Calculated properties

Formula & System & Functional & Remark & Result \\
\hline
monoclinic (P21/c) ZrO2 with Al on 6.25% of the cation sites and Ta on 6.25% of the cation sites & stress-free, one quasi-random Zr28Al2Ta2O64 cell & DFT (LDA) & not checked against measurements & mean high-frequency relative permittivity 5.26 \\
the bcc Mo(110) / 7.8 Cl atoms per nm² / fcc Cu(111) junction & listed from the bottom up, matched at 11:14 surface cells, strained by up to 1.7%, each crystal's close-packed rows turned from the last one's by 4° & DFT-PBEsol & the same calculation in r2SCAN missed its lab check; an idealized interface & work of separation for the easiest cleavage plane 1.25 J/m2 \\